When Ir2ScB2 [Fddd] is calculated with r2SCAN, the volumetric mass density is 10.86 g/cm³, the ΔE vs. competing phases is 95 meV per atom, the energy of cohesion is 6.85 eV per atom and the density of states at the Fermi level is 0.51 per eV per atom.

We ran r2SCAN+rVV10 on Cs3Sc2Br9 [P63/mmc] and found that its volumetric mass density is 4.19 g/cm³, its ΔE vs. competing phases is -41 meV per atom and its energy of cohesion is 3.79 eV per atom.

When RhLi3F6 [R3] is calculated with r2SCAN, the volumetric mass density is 3.96 g/cm³, the ΔE vs. competing phases is -10 meV per atom and the energy of cohesion is 4.19 eV per atom.

We ran r2SCAN+rVV10 on In2Ti2N [P-3m1] and found that its volumetric mass density is 6.97 g/cm³, its ΔE vs. competing phases is 123 meV per atom, its energy of cohesion is 4.87 eV per atom and its density of states at the Fermi level is 0.85 per eV per atom.

When SnAlLiSe4 [I-4] is calculated with r2SCAN+rVV10, the volumetric mass density is 4.27 g/cm³ and the energy of cohesion is 3.68 eV per atom.

When NbPt5P [P4/mmm] is calculated with PBEsol, the volumetric mass density is 17.03 g/cm³ and the density of states at the Fermi level is 0.69 per eV per atom.

We ran PBE on PbYBa [P4/nmm] and found that its volumetric mass density is 6.18 g/cm³, its ΔE vs. competing phases is 56 meV per atom, its energy of cohesion is 3.49 eV per atom and its density of states at the Fermi level is 0.35 per eV per atom.

We ran r2SCAN on Ta2Zr2Ca3N8 [C2] and found that its volumetric mass density is 6.36 g/cm³, its ΔE vs. competing phases is 13 meV per atom and its energy of cohesion is 6.37 eV per atom.

We ran r2SCAN on ordered Ba0.5Sr0.5Al2 [Imm2] and found that its volumetric mass density is 3.51 g/cm³, its ΔE vs. competing phases is 13 meV per atom, its energy of cohesion is 3.32 eV per atom and its density of states at the Fermi level is 0.13 per eV per atom.

When calcium dioxide [C2/c] is calculated with r2SCAN, the volumetric mass density is 3.15 g/cm³, the ΔE vs. competing phases is -2 meV per atom and the energy of cohesion is 4.75 eV per atom. In the lab, CaO2 (I4/mmm) shows a density of 3.23 g/cm³.

We ran r2SCAN+rVV10 on AlTl2Se2Br [I-4m2] and found that its volumetric mass density is 6.83 g/cm³, its ΔE vs. competing phases is 36 meV per atom and its energy of cohesion is 3.42 eV per atom.

We ran PBE on CrB-type niobium monoboride [Cmcm] and found that its volumetric mass density is 7.51 g/cm³, its ΔE vs. competing phases is -45 meV per atom, its energy of cohesion is 7.42 eV per atom and its density of states at the Fermi level is 0.25 per eV per atom. In experiments on it, the density is 7.6 g/cm³ (Bf, orthorhombic).

When Cu4PdY [F-43m] is calculated with r2SCAN, the volumetric mass density is 8.65 g/cm³, the ΔE vs. competing phases is -18 meV per atom, the energy of cohesion is 4.32 eV per atom and the density of states at the Fermi level is 0.65 per eV per atom.

When Zr2InKO6 [P-1] is calculated with r2SCAN+rVV10, the volumetric mass density is 4.50 g/cm³ and the energy of cohesion is 6.20 eV per atom.

We ran r2SCAN on CdBaOS [P63mc] and found that its volumetric mass density is 5.17 g/cm³, its ΔE vs. competing phases is -45 meV per atom and its energy of cohesion is 4.12 eV per atom.

When Pd2Ga3 [P-3m1] is calculated with r2SCAN, the volumetric mass density is 8.64 g/cm³, the ΔE vs. competing phases is -1 meV per atom, the energy of cohesion is 3.88 eV per atom and the density of states at the Fermi level is 0.28 per eV per atom.

We ran r2SCAN on Nd4PO4I [Cmcm] and found that its volumetric mass density is 6.12 g/cm³ and its ΔE vs. competing phases is 94 meV per atom.

We ran PBE on NiScB4 [Cmmm] and found that its volumetric mass density is 4.62 g/cm³, its ΔE vs. competing phases is -56 meV per atom, its energy of cohesion is 6.21 eV per atom and its density of states at the Fermi level is 0.33 per eV per atom.

When HoYCl6 [F222] is calculated with r2SCAN+rVV10, the volumetric mass density is 3.19 g/cm³ and the ΔE vs. competing phases is 16 meV per atom.

When La2CsH2S2 [R-3m] is calculated with r2SCAN, the volumetric mass density is 4.51 g/cm³.

We ran r2SCAN on Zr3O2N2F2 [P-3m1] and found that its volumetric mass density is 5.95 g/cm³, its ΔE vs. competing phases is 109 meV per atom and its energy of cohesion is 6.80 eV per atom.

We ran r2SCAN on 3R-copper aluminum dioxide and found that its volumetric mass density is 5.14 g/cm³, its ΔE vs. competing phases is -30 meV per atom and its energy of cohesion is 5.58 eV per atom. When it is measured, the density is 5.104 g/cm³ (rhombohedral, X-ray).

When RhNiP [P4/nmm] is calculated with r2SCAN+rVV10, the volumetric mass density is 9.07 g/cm³, the ΔE vs. competing phases is -50 meV per atom, the energy of cohesion is 5.48 eV per atom and the density of states at the Fermi level is 0.11 per eV per atom.

We ran r2SCAN+rVV10 on V2CN [R-3m] and found that its volumetric mass density is 6.05 g/cm³, its ΔE vs. competing phases is 113 meV per atom, its energy of cohesion is 6.51 eV per atom and its density of states at the Fermi level is 0.44 per eV per atom.

When TbNa3Cl6 [P-31c] is calculated with r2SCAN, the volumetric mass density is 2.87 g/cm³ and the ΔE vs. competing phases is 9 meV per atom.

We ran r2SCAN on huntite-type gadolinium aluminium borate and found that its volumetric mass density is 4.33 g/cm³, its ΔE vs. competing phases is -19 meV per atom and its energy of cohesion is 6.75 eV per atom.

When TlPd6Ca [Pmma] is calculated with r2SCAN, the volumetric mass density is 10.89 g/cm³, the ΔE vs. competing phases is 41 meV per atom, the energy of cohesion is 3.96 eV per atom and the density of states at the Fermi level is 0.78 per eV per atom.

We ran r2SCAN on ScGa5(BO3)6 [C2] and found that its volumetric mass density is 4.69 g/cm³, its ΔE vs. competing phases is 7 meV per atom and its energy of cohesion is 6.04 eV per atom.

When SrTl2XeSe2 [R-3m] is calculated with rev-vdW-DF2, the volumetric mass density is 5.65 g/cm³.

When SrWS4 [I-42m] is calculated with r2SCAN+rVV10, the volumetric mass density is 4.02 g/cm³, the ΔE vs. competing phases is 121 meV per atom and the energy of cohesion is 4.94 eV per atom.

We ran r2SCAN+rVV10 on beta-oxovanadium(V) phosphate [Pnma] and found that its volumetric mass density is 3.33 g/cm³, its ΔE vs. competing phases is 6 meV per atom and its energy of cohesion is 5.72 eV per atom.

We ran r2SCAN+rVV10 on CuGeCl3 [R3] and found that its volumetric mass density is 2.97 g/cm³, its ΔE vs. competing phases is 66 meV per atom and its energy of cohesion is 3.23 eV per atom.